At the HSE06 level, triclinic C11H7O3Re [#2] shows a theoretical smallest direct band-gap energy Eg,dir of 4.61 eV, a theoretical Eg^SOC of 4.58 eV and a theoretical smallest direct gap including spin–orbit coupling (SOC) of 4.58 eV.